Compound; Space group; Case; Method; Remark; Result
nickel monosilicide; Pnma, orthorhombic; randomly distributed substitutional Ge on Si sites, 24% of Si sites, equivalent to 12.0 per 100 total lattice sites, no thermal vibrations, isotropic average; PBEsol + Kubo-Greenwood; "not checked against measurements; the extrapolation to zero broadening is over 20% unsure; may be somewhat high, as the method gives the perfect crystal a resistivity too"; "residual resistivity 5.1 μΩ cm; residual resistivity per defect concentration 0.43 μΩ cm per % of sites"
hydroxylated ZrO2(-111) in the monoclinic phase, with 4.5 bridging OH/nm²; -; reaction Mo(PhEt)2 → Mo(PhEt)* + PhEt (Mo(PhEt)2 = bis(ethylbenzene)molybdenum), 1.33 nm² supercell, gas pressure 10 Pa; transition-state theory on optB88-vdW//r2SCAN+rVV10; "r2SCAN+rVV10 missed its lab check on sticking probabilities; a higher saddle may lie on the way; a lower path may exist; an upper limit"; "Arrhenius activation energy of the reaction from the adsorbed state (250 °C) 1.65 eV; log10 of the rate constant of the reaction from the adsorbed state in s⁻¹ (250 °C) -2.3; log10 of the reaction probability per collision (250 °C) -9.8"
gas-phase reaction ZnEt2(AsH3) → ZnEt2 + AsH3; -; -; ωB97M-V//PBE0-D3(BJ); "not checked against measurements; a ligand is only loosely held"; "bond dissociation enthalpy at 298 K 10.2 kJ/mol; Gibbs energy of reaction at 298 K and 1 bar -24 kJ/mol; Gibbs energy of reaction at 500 K and 1 bar -51 kJ/mol; Gibbs energy of reaction at 700 K and 1 bar -78 kJ/mol"
gaseous SbO2Br; -; name: bromodioxoantimony; ωB97M-V//ωB97X-D3(BJ); -; "change in the cation's energy on relaxing from the neutral's geometry -0.50 eV; change in the anion's energy on relaxing from the neutral's geometry -1.37 eV"
β-Si3N4(0001) with 6.0 NH2 and 6.0 NH per nm²; -; "etch step (*N)SiF3 + HCl(g) → *NH + SiClF3(g) (HCl breaking the last Si-N back bond; once the site has reacted with 2 HF; the site also has a dative bond to *NH2), 1.50 nm² cell"; r2SCAN+rVV10; -; length of the new N-H bond in the product 1.01 Å
Ag single atom on pristine 2D hexagonal bilayer SiO2, free-standing; -; where the atom settles on the sheet; r2SCAN+rVV10; -; "Bader charge of Ag 0.06 e; Hirshfeld moment of Ag 0.83 μB; net spin moment 1 μB; shortest Ag-O distance 3.27 Å; shortest Ag-Si distance 3.93 Å"
Ti(C2H5)F3/Al3Ti(110) (Al-terminated); -; -; r2SCAN+rVV10//rev-vdW-DF2; the same calculation in rev-vdW-DF2 missed its lab check; formation energy (against Ti(s), CH4(g), HF(g) and H2(g)) -5.49 eV
MoO((CH3)3CN) adsorbed on Mo(321); -; -; r2SCAN+rVV10//rev-vdW-DF2; the same calculation in rev-vdW-DF2 missed its lab check; formation energy (against Mo(s), CH4(g), NH3(g), H2O(g) and H2(g)) -0.62 eV